Calculated properties

Within SCAN, KGe₂Br₅ (I4/mcm) is found to have a calculated band-gap energy of 2.24 eV.

InB₃O₆ (C2) was studied in HSE06, where its calculated band-gap energy equals 4.97 eV.